Task: estimate the rVV10 result for ZrHfNb2N4 (space group P3m1).
Answer: DOS within ~0.2 eV of EF 0.307 states/eV per atom

Q: What does DFT-HSE06 give for cubic ZrHf3CN3 (space group Pm-3m, No. 221) (+0.8% biaxial strain in the (110) plane)?
A: The DOS within ~0.2 eV of EF is 0.218 states/eV per atom, the strain energy Es is 2.772 meV atom⁻¹ and the average of the two in-plane principal stresses (tension taken as positive) is 4.662 GPa.

Task: estimate the DFT-HSE06 result for YTi3 (space group Cmcm) (on the lattice of ScTi3).
Answer: DOS within ~0.2 eV of EF 0.597 states/eV per atom

Task: estimate the DFT-HSE06 result for monoclinic ordered Sn0.5Ge0.25Si0.25 (space group Cm, No. 8).
Answer: DOS within ~0.2 eV of EF 0.325 states/eV per atom

Q: What does DFT-PBEsol give for hexagonal GaAs (space group P63/mmc, No. 194)?
A: The DOS within ~0.2 eV of EF is 0.420 states/eV per atom, the average electron speed at the Fermi level is 8.552 10⁵ m/s and the total energy per atom referenced to the zinc-blende (B3) structure is 296.7 meV atom⁻¹.

Q: What does DFT-r2SCAN give for orthorhombic Mo2Ta (space group Cmme, No. 67)?
A: The DOS within ~0.2 eV of EF is 0.526 states/eV per atom, the free-carrier plasma energy averaged over all directions is 6.867 eV and the ρ × λ (directional average) is 8.655 10⁻¹⁶ Ω m².

Task: estimate the r²SCAN+SOC result for tetragonal PdBaSiGe2 (space group I4mm, No. 107) (+3% biaxial strain in the (100) plane, other dimensions held).
Answer: DOS within ~0.2 eV of EF 0.398 states/eV per atom, strain energy Es 19.30 meV atom⁻¹ and average of the two in-plane principal stresses (tension taken as positive) 4.498 GPa

Q: What does optB88-vdW give for La2ScZrP4 (space group P2/m)?
A: The DOS within ~0.2 eV of EF is 0.243 states/eV per atom.

Task: estimate the DFT-HSE06 result for tetragonal Zn2NbTi (space group P4/mmm, No. 123) (+2% uniaxial strain along [100]).
Answer: DOS within ~0.2 eV of EF 0.478 states/eV per atom, average electron speed at the Fermi level 5.123 10⁵ m/s, strain energy Es 2.803 meV atom⁻¹ and uniaxial normal stress (compression negative) 2.951 GPa

Q: What does SCAN give for tetragonal PdMg5 (space group P4/mmm, No. 123)?
A: The DOS within ~0.2 eV of EF is 0.326 states/eV per atom.

Q: What does DFT (LDA) give for Lu2NO (space group R-3m)?
A: The DOS within ~0.2 eV of EF is 0.219 states/eV per atom and the average electron speed at the Fermi level is 8.745 10⁵ m/s.

Task: estimate the DFT (LDA) result for Ca2IrNi (space group R3m) (on the lattice of Sr2IrNi).
Answer: DOS within ~0.2 eV of EF 0.963 states/eV per atom and average electron speed at the Fermi level 2.348 10⁵ m/s

Task: estimate the DFT-PBEsol result for tetragonal Ga3PdSr (space group I4mm, No. 107) (on the lattice of SrPdAl3).
Answer: DOS within ~0.2 eV of EF 0.433 states/eV per atom, free-carrier plasma energy averaged over all directions 5.718 eV, intraband plasma energy for polarisation parallel to the basal plane 5.959 eV, ħω_p,c 5.201 eV, ρ × λ (directional average) 11.96 10⁻¹⁶ Ω m² and resistivity–mean free path product in the basal plane 10.76 10⁻¹⁶ Ω m²

Q: What does HSE12s give for tetragonal AlLa2CaO (space group P4/mmm, No. 123)?
A: The DOS within ~0.2 eV of EF is 0.411 states/eV per atom, the GH is 43.48 GPa, the E_VRH is 107.1 GPa, the C11 is 133.6 GPa, the C12 is 30.59 GPa and the C13 is 42.32 GPa.

Q: What does PBEsol+SOC give for monoclinic InAgCu3 (space group Cm, No. 8)?
A: The DOS within ~0.2 eV of EF is 0.289 states/eV per atom.

Q: What does MS1 give for tetragonal BiCu2LiS4 (space group I-42m, No. 121) (+1.5% biaxial strain in the (001) plane, other dimensions held)?
A: The DOS within ~0.2 eV of EF is 0.401 states/eV per atom.

Task: estimate the DFT (LDA) result for hexagonal NbHfAsP (space group P63mc, No. 186).
Answer: DOS within ~0.2 eV of EF 0.438 states/eV per atom

Q: What does AM05 give for trigonal Al2AgAu2La (space group P-3m1, No. 164) (on the lattice of SrAu2AgAl2)?
A: The DOS within ~0.2 eV of EF is 0.522 states/eV per atom.

Q: What does PBEsol+D3(BJ) give for tetragonal In3AuBa (space group I4mm, No. 107) (-2% biaxial strain in the (110) plane)?
A: The DOS within ~0.2 eV of EF is 0.411 states/eV per atom.

Task: estimate the WC result for tetragonal Mo5Ru2Nb (space group I4/mmm, No. 139).
Answer: DOS within ~0.2 eV of EF 1.233 states/eV per atom

Q: What does WC give for Mn6N (space group P-31m) (+1.6% biaxial strain in the (0001) plane)?
A: The DOS within ~0.2 eV of EF is 1.093 states/eV per atom.

Task: estimate the DFT (LDA) result for tetragonal AlGa3Ca (space group I4mm, No. 107).
Answer: DOS within ~0.2 eV of EF 0.195 states/eV per atom

Q: What does optB88-vdW give for TiSnPtTe6 (space group P3m1)?
A: The DOS within ~0.2 eV of EF is 0.628 states/eV per atom.

Q: What does BEEF-vdW give for monoclinic W2NbS4Te2 (space group Cm, No. 8)?
A: The DOS within ~0.2 eV of EF is 0.418 states/eV per atom.